Computed values

reactant complex of the gas-phase silylation Sc(N(CH3)2)3 + Si2H6 → Sc(N(CH3)2)2(SiH3) + SiH3N(CH3)2, S = 0 | ωB97X-D3(BJ) | molar entropy at 298 K and 1 bar referenced to the isolated reactants -160.7 J/(mol K) | r(Sc–H) for the extra bond linking the two reactants 2.15 Å | MBO of the extra Sc–H bond between the two reactants 0.18 | total Hirshfeld charge of the reactant 1 fragment -0.12 e
reactant complex of the gas-phase protolysis Ta((CH3)3CN)(N(CH3)2)3 + (CH3)3CNH2 → Ta((CH3)3CNH)((CH3)3CN)(N(CH3)2)2 + HN(CH3)2, S = 0 | ωB97X-D3(BJ) | molar entropy at 298 K and 1 bar referenced to the isolated reactants -186.2 J/(mol K) | total Hirshfeld charge of the reactant 1 fragment -0.22 e
reactant complex (RC) for the ligand-exchange reaction Nb(CH₃)₂F₃ + Al(CH₃)₃ → Nb(CH₃)₃F₂ + Al(CH₃)₂F in the gas phase, S = 0 | ωB97X-D3(BJ) | molar entropy at 298 K and 1 bar referenced to the isolated reactants -172.7 J/(mol K) | total Hirshfeld charge of the reactant 1 fragment 0.15 e
intermediate of the gas-phase ligand exchange Mo((CH3)3CN)2Cl2 + AlH3 → MoH((CH3)3CN)2Cl + AlH2Cl, S = 0, new bonds formed and old bonds not yet broken | ωB97X-D3(BJ) | molar entropy at 298 K and 1 bar referenced to the isolated reactants -153.5 J/(mol K) | r(Mo–Al) for the extra bond linking the two reactants 2.96 Å | MBO of the extra Mo–Al bond between the two reactants 0.24 | total Hirshfeld charge of the reactant 1 fragment 0.09 e
the reactant complex of the gas-phase ligand exchange Co(tmeda)Cl2 + AlH(CH3)2 → CoH(tmeda)Cl + Al(CH3)2Cl, quartet; tmeda: tetramethylethylenediamine | ωB97X-D3(BJ) | molar entropy at 298 K and 1 bar referenced to the isolated reactants -180.6 J/(mol K) | total Hirshfeld charge of the reactant 1 fragment 0.32 e | net spin population (α − β) on the first reactant moiety 2.99
product complex of the gas-phase ligand exchange WOF4 + Al(N(CH3)2)3 → WO(N(CH3)2)F3 + Al(N(CH3)2)2F, S = 0 | ωB97X-D3(BJ) | molar entropy at 298 K and 1 bar referenced to the isolated reactants -204.7 J/(mol K) | r(W–N) for the extra bond linking the two reactants 2.14 Å | MBO of the extra W–N bond between the two reactants 0.70 | total Hirshfeld charge of the reactant 1 fragment -0.34 e
product complex of the gas-phase protolysis Cu(P(CH3)3)Cp + CH3OH → Cu(P(CH3)3)(CH3O) + CpH, S = 0 | ωB97X-D3(BJ) | molar entropy at 298 K and 1 bar referenced to the isolated reactants -158.7 J/(mol K) | total Hirshfeld charge of the reactant 1 fragment 0.42 e
the product complex of the gas-phase ligand exchange Ni(CH2CHCH2)Cp + GeH4 → NiHCp + GeH3CH2CHCH2, singlet | ωB97X-D3(BJ) | molar entropy at 298 K and 1 bar referenced to the isolated reactants -144.0 J/(mol K) | total Hirshfeld charge of the reactant 1 fragment -0.01 e
reactant complex of the gas-phase oxidative addition Ru(acac)2(CO) + CH3CH2I → Ru(C2H5)(acac)2I(CO), singlet; acac: acetylacetonate | ωB97X-D3(BJ) | molar entropy at 298 K and 1 bar referenced to the isolated reactants -172.4 J/(mol K) | total Hirshfeld charge of the reactant 1 fragment -0.22 e
intermediate of the gas-phase abstraction MoI4 + CH3 → MoI3 + CH3I, quartet, with both the old and the new bonds, off the path | ωB97X-D3(BJ) | molar entropy at 298 K and 1 bar referenced to the isolated reactants -118.3 J/(mol K) | total Hirshfeld charge of the reactant 1 fragment -0.10 e | net spin population (α − β) on the first reactant moiety 2.99
prereaction complex for gas-phase formation of InCl₃ and CH₄ from In(CH₃)Cl₂ and HCl by protonolysis, S = 0 | ωB97X-D3(BJ) | molar entropy at 298 K and 1 bar referenced to the isolated reactants -116.3 J/(mol K) | total Hirshfeld charge of the reactant 1 fragment -0.15 e
product-side complex along the gas-phase abstraction path from CoCl₂ + SiCl₃ to CoCl + SiCl₄, triplet state | ωB97X-D3(BJ) | molar entropy at 298 K and 1 bar referenced to the isolated reactants -156.1 J/(mol K) | r(Co–Cl) for the extra bond linking the two reactants 2.39 Å | MBO of the extra Co–Cl bond between the two reactants 0.36 | r(Co–Si) for the extra bond linking the two reactants 2.44 Å | MBO of the extra Co–Si bond between the two reactants 0.37 | total Hirshfeld charge of the reactant 1 fragment -0.24 e
the reactant complex of the gas-phase ligand exchange ReCl5 + Al(CH3)3 → Re(CH3)Cl4 + Al(CH3)2Cl, triplet | ωB97X-D3(BJ) | molar entropy at 298 K and 1 bar referenced to the isolated reactants -147.5 J/(mol K) | total Hirshfeld charge of the reactant 1 fragment 0.30 e | net spin population (α − β) on the first reactant moiety 1.98
reactant complex of the gas-phase protolysis Rh(hfac)(CO)2 + (CH3)2NNH2 → Rh(CH3N(CH3)NH)(CO)2 + Hhfac, singlet; Hhfac: hexafluoroacetylacetone (enol), hfac: hexafluoroacetylacetonate | ωB97X-D3(BJ) | molar entropy at 298 K and 1 bar referenced to the isolated reactants -178.5 J/(mol K) | total Hirshfeld charge of the reactant 1 fragment -0.22 e
the product complex of the gas-phase ligand exchange CoCl2 + Zn(C2H5)2 → Co(C2H5)Cl + Zn(C2H5)Cl, quartet | ωB97X-D3(BJ) | molar entropy at 298 K and 1 bar referenced to the isolated reactants -139.0 J/(mol K) | r(Cl–Zn) for the extra bond linking the two reactants 2.33 Å | MBO of the extra Cl–Zn bond between the two reactants 0.52 | total Hirshfeld charge of the reactant 1 fragment -0.08 e | net spin population (α − β) on the first reactant moiety 2.81
the product complex of the gas-phase protolysis RhCp(CO)2 + CH3SH → Rh(CH3S)(CO)2 + CpH, singlet | ωB97X-D3(BJ) | molar entropy at 298 K and 1 bar referenced to the isolated reactants -164.6 J/(mol K) | total Hirshfeld charge of the reactant 1 fragment 0.19 e
product complex (PC) for MoH(O)₂Cl + H₂ → MoH₂(O)₂ + HCl (protolysis, gas phase), S = 0 | ωB97X-D3(BJ) | molar entropy at 298 K and 1 bar referenced to the isolated reactants -105.4 J/(mol K) | total Hirshfeld charge of the reactant 1 fragment -0.03 e
product complex for the gas-phase ligand-exchange reaction Ti(CH₃)Cl₃ + Al(C₂H₅)₃ → Ti(C₂H₅)Cl₃ + Al(C₂H₅)₂(CH₃), S = 0 | ωB97X-D3(BJ) | molar entropy at 298 K and 1 bar referenced to the isolated reactants -170.2 J/(mol K) | r(Cl–Al) for the extra bond linking the two reactants 2.62 Å | MBO of the extra Cl–Al bond between the two reactants 0.24 | total Hirshfeld charge of the reactant 1 fragment -0.03 e
product complex of the gas-phase protolysis W((CH3)3CN)2(N(CH3)2)2 + CH3OH → W((CH3)3CN)2(N(CH3)2)(CH3O) + HN(CH3)2, S = 0 | ωB97X-D3(BJ) | molar entropy at 298 K and 1 bar referenced to the isolated reactants -187.3 J/(mol K) | total Hirshfeld charge of the reactant 1 fragment 0.09 e
intermediate species in the vapor-phase ligand exchange of MoO₂I₂ with BCl₃ producing MoO₂ClI and BCl₂I, S = 0, new bonds formed and old bonds not yet broken | ωB97X-D3(BJ) | molar entropy at 298 K and 1 bar referenced to the isolated reactants -159.2 J/(mol K) | total Hirshfeld charge of the reactant 1 fragment 0.17 e
product complex of the gas-phase protolysis Ti(N(CH3)2)2Cl2 + CH3OH → Ti(N(CH3)2)(CH3O)Cl2 + HN(CH3)2, S = 0 | ωB97X-D3(BJ) | molar entropy at 298 K and 1 bar referenced to the isolated reactants -181.5 J/(mol K) | total Hirshfeld charge of the reactant 1 fragment -0.01 e
reactant complex of the gas-phase abstraction Ru(MeCp)2 + OH → Ru(cyclo[C(CH2)CHCHCHCH])(MeCp) + H2O, total electron spin 1/2 | ωB97X-D3(BJ) | molar entropy at 298 K and 1 bar referenced to the isolated reactants -115.7 J/(mol K) | total Hirshfeld charge of the reactant 1 fragment 0.05 e | net spin population (α − β) on the first reactant moiety 0.01
reactant-side complex (Al(CH₃)₃ + HOSiH₂OSiH₂OH → Al(OSiH₂OSiH₂OH)(CH₃)₂ + CH₄, gas phase), singlet; path: direct proton transfer from the second OH; second reactant: a molecular model of a pair of neighbouring silanols; surface modeled: silica | ωB97X-D3(BJ) | molar entropy at 298 K and 1 bar referenced to the isolated reactants -187.5 J/(mol K) | total Hirshfeld charge of the reactant 1 fragment -0.22 e
intermediate species in the vapor-phase ligand exchange of TiBr₄ with TiCl₄ producing TiBr₃Cl and TiBrCl₃, S = 0, new bonds formed and old bonds not yet broken | ωB97X-D3(BJ) | molar entropy at 298 K and 1 bar referenced to the isolated reactants -146.9 J/(mol K) | total Hirshfeld charge of the reactant 1 fragment 0.04 e